Computed values

hydroxylated wurtzite ZnO(0001) surface with 5.6 OH per nm² in bridge sites, surface Zn atom (bonded to 3 O, and to F of the adsorbate; 1.2 Å below the adsorbate-free surface's top heavy atom) beside reacted NF3 (split into NO (with O from the slab, on O) and 3 × F (on Zn)), adsorbed at an areal density of 0.92/nm² / r²SCAN ΔSCF on r²SCAN+rVV10 geometries (remark: its lab check passed, but had no case like this; the slab has an unscreened polarization field; other products may be lower) / final-state contribution to the Zn 2p3/2 core-level shift relative to the substrate peak: 0.49 eV